Compound, Symmetry, System, Theory, Remark, Result
Zr2Ta2WC5, Cm, "neutral carbon vacancy defect (v_C) (site 3 of 5), 30-site supercell", HSE, -, average DOS within approximately ±0.4 eV of the Fermi level 0.256 states/eV per atom
HfZr2Se2Te4, P1, "arsenic-for-tellurium substitution (As_Te) (site 1 of 4), substituted fraction x = 1/16", HSE06+D3(BJ), doubtful: it includes the strain energy of another functional's geometry, ΔE_sub 0.90 eV
TlCdBr3, Pnma, "(001) slab, film 7.6 angstroms in thickness", HISS, -, calculated minimum direct band gap 4.685 eV
Nb2BAs, P63/mmc, -, GGA-PBEsol, -, calculated bandgap energy 0.00 eV
Ba2LaFe3O9, P-3m1, "neutral barium vacancy defect (v_Ba), 45-site supercell", PBEsol+DMFT, -, highest long-lived on-site d-electron moment in the paramagnetic (PM) phase 4.021 Bohr magnetons; maximum short-time (τ = 0) d-shell moment 4.146 Bohr magnetons
Bi4As3, R-3m, "neutral carbon in an interstitial position (C_i), 28-site supercell", r2SCAN+D4+SOC, -, average DOS within approximately ±0.4 eV of the Fermi level 0.442 states/eV per atom
SrNi2Ga2, Fddd, "(010) surface, 7.8 Å film", r2SCAN+rVV10, -, surface energy per unit area 1.30 J/m²
NiWO4, P2/c, "Y substituting for W, 1 in 4", GGA-PBEsol, not the ground state, net spin magnetization integrated over the cell 5 Bohr magnetons; maximum site-projected spin moment 1.363 Bohr magnetons
LaZnPS, R-3m, -, MACE-MPA-0 (machine-learned potential), -, GH 22.85 GPa; VRH-averaged elastic modulus E 61.36 GPa; single-crystal elastic constant C11 91.39 GPa; single-crystal elastic constant C12 55.16 GPa; single-crystal elastic constant C13 50.85 GPa; single-crystal elastic constant C33 89.09 GPa
CrSi2, Fddd, "(010) slab, film 9.5 angstroms in thickness", GGA-PBEsol, -, surface energy per unit area 2.30 J/m²
VRuFePt, Pmmm, "Pd substituting for Pt, 1 in 8", r2SCAN+rVV10, doubtful, average DOS within approximately ±0.4 eV of the Fermi level 0.733 states/eV per atom; DOS spin polarization near EF -44.93 %; net spin magnetization integrated over the cell 20.05 Bohr magnetons; maximum site-projected spin moment 3.151 Bohr magnetons
Ba5SbP2, Fmmm, -, rev-vdW-DF2, -, average DOS within approximately ±0.4 eV of the Fermi level 0.544 states/eV per atom